Simulation summary

According to LAK on r²SCAN geometries, a Ga atom (bonded to 4 O; 2.25 Å from the defect) at interstitial H (charge -1; as H on metal; nearest metals Zn at 1.6 Å, Zn at 1.9 Å, Ga at 2.2 Å, Ga at 3.0 Å and Ga at 3.1 Å) in amorphous Ga-Zn-O with Ga:Zn = 1:1 (remark: such values missed their lab check; a learned potential made the glass; usually not the lowest form at this charge; the sign means little, as η is near 1) has a gallium-71 quadrupolar coupling C_Q of -10.2 MHz.